[PBE0-D3(BJ)//ωB97X-D3(BJ)] gas-phase dissociative ionization e⁻ + As(OMe) → As + OCH3⁺ (rearranged) + 2 e⁻ (remark: not checked against measurements): thermochemical threshold at 0 K = 9.99 eV
[rev-vdW-DF2] clean Si(111)-2×2 with adatoms, band of the symmetric B-H stretch of BH3 bonded to Si (one mode per cell) at the reacting site after the step B2H6(g) → BH3* + BH3(g) (at an adatom and the nearest rest atom (bare Si and bare Si)), 1.5 nm² cell (remark: not checked against measurements; the product may have lower forms): IR intensity per cell from the dynamic dipole normal to the surface = 16 km/mol